First-principles data

free-standing (0001)-cut membrane of corundum-structured Al₂O₃ (R3̄c) comprising 7 cationic layers, indexed on a 4.8 × 4.8 × 13.0 Å cell, 2×2 cell, bare, doped with 2 Mg for Al and 1 O vacancy per 78 Å² cell, dopants in the second cation layer by r²SCAN+rVV10 (remark: not checked against measurements) → mean change on doping in the bond vectors of cation layer 7, counted from the face near the dopants 0.00 Å